Computed values

* VUCl$_{6}$ in C2/m: r2SCAN+U+rVV10 hole mass (along [101]) 13 m_e
* Ac$_{3}$NdK$_{4}$S$_{8}$ in R-3m: r2SCAN+rVV10 hole mass (in the ab plane) 1.8 m_e, hole mass (along c) 4.1 m_e
* NaNdTiO4 in P4/nmm: r2SCAN hole mass (in the ab plane) 3.4 m_e, hole mass (along c) 38 m_e
* BaCu$_{2}$SnSe$_{4}$ (CBTSe) in Ama2: r2SCAN+rVV10 hole mass (along a) 0.66 m_e, hole mass (along c) 3.2 m_e, hole mass (along b) 4.4 m_e
* TiK₂O₂S in C2/c, No. 15: r2SCAN hole mass (along b) 0.83 m_e, hole mass (along c) 1.9 m_e
* HgMgSe$_{2}$ in P2$_{1}$/m: r2SCAN+rVV10 hole mass (at 6° from the normal to the bc plane) 0.16 m_e, hole mass (at 6° from c) 1.5 m_e, hole mass (along b) 11 m_e
* Pb2NpO5 in Immm: r2SCAN hole mass (along b) 42 m_e
* MgS (magnesium sulfide) in R3m: r2SCAN hole mass (in the ab plane) 3.1 m_e, hole mass (along c) 1.7 m_e